Simulation summary

- monoclinic HfO2, Sn-H pair (Sn_Hf–H_i), M_tot = 1 μ_B at q = -2, M_tot = 0 μ_B at q = -3: DFT-r2SCAN (remark: one charge is never the lowest (negative U); the pair isn't bound at some charges; such values missed their lab check) Franck–Condon energy EFC in final charge state -2, from the ground-state geometry of initial charge state -3 1.17 eV, Huang–Rhys S of the final charge state -2 after a vertical transition at the geometry of charge state -3 33, effective vibrational energy ħΩ of the charge -2 state along the -2/-3 configuration coordinate 30 meV, Franck–Condon energy EFC in final charge state -3, from the ground-state geometry of initial charge state -2 1.07 eV, Huang–Rhys S of the final charge state -3 after a vertical transition at the geometry of charge state -2 32, effective vibrational energy ħΩ of the charge -3 state along the -2/-3 configuration coordinate 28 meV